First-principles data

LDA run on Ca₂NiCuSn₄(110) surface in Amm2, 7.8 Å thick film finished: work function = 4.1 eV
HSE06 run on K₂NaZnF₆, (110)-oriented slab, ≈9-Å-thick layer finished: work function = 8.6 eV
LDA run on Sc₂Ge₂Se₅(010) surface in Cm, 8.2 Å thick film finished: VBM depth below vacuum = 5.2 eV
r²SCAN+rVV10 run on RuIr₃ in I4/mmm, Co-for-Ir substitution (site 2 of 2), substituted fraction x = 1/24 (remark: doubtful) finished: substitutional energy = 0.3 eV
LDA run on Ba₄Zn₃Ge in Pmm2, Al-for-Ge substitution, substituted fraction x = 1/4 finished: average DOS within approximately ±0.4 eV of the Fermi level = 0.820 states/eV per atom
PBEsol run on LiInF3, (001) film, about 13 Å thick (on the ordered crystal's own axes), with Tl for the outermost In finished: average nearest-neighbor distance = 1.970 Å, distance between the outermost atomic planes = 12.71 Å, distance from a substituted site to the nearest host atom in the film = 2.162 Å
PBEsol run on LaY₃S₆(010) surface in P2₁/m, 6.0 Å thick film finished: γ_surf = 0.9 J/m^2
r2SCAN run on Fe₂Si(101̄0) surface in P6̄2m, 22.2 Å thick film finished: γ_surf = 2.3 J/m^2
HSE06 run on NbGaF6 in Fm-3m, (001) surface, 4.5 Å film finished: electron affinity = 3.8 eV
r2SCAN run on KBaSb in P6₃/mmc finished: unit-cell parameter a = 6.031 Å, cell length c = 7.449 Å, density = 4.220 g/cc, average nearest-neighbor distance = 3.563 Å, shortest interatomic distance = 3.482 Å
HSE06 run on CuAlSTe in I2₁2₁2₁, Ge-for-Al substitution, substituted fraction x = 1/8 (remark: doubtful: it includes the strain energy of another functional's geometry) finished: substitutional energy = 2.6 eV
PBEsol run on Ag₄HgGe₂S₇ in Cc, Bi-for-S substitution (site 2 of 7), substituted fraction x = 1/14 finished: unit-cell parameter a = 17.76 Å, b = 6.825 Å, cell length c = 10.44 Å, average distance from the dopant site to its 4 nearest neighbors = 2.771 Å, relative change in volume per atom = 2.930 %
rVV10 run on Se in P2₁2₁2₁, neutral lattice vacancy (site 2 of 4), pure-element reservoirs, 32-atom supercell finished: formation enthalpy = 0.2 eV
DD-RSH-CAM run on K₃B₆O₁₀Cl in R3m, neutral B vacancy (4-fold site), 60-atom simulation cell finished: calculated occupied-unoccupied gap = 4.906 eV, total magnetization of the cell = 3 μB, maximum local spin moment = 0.650 μB
r2SCAN run on Th2NSbO in I-4m2, (100) surface, 6.0 Å film (remark: doubtful) finished: work function = 2.7 eV
PBEsol run on MgCu₂P₂O₈ in C2, neutral O vacancy (site 3 of 4), pure-element reservoirs, 52-atom supercell finished: formation enthalpy = 2.6 eV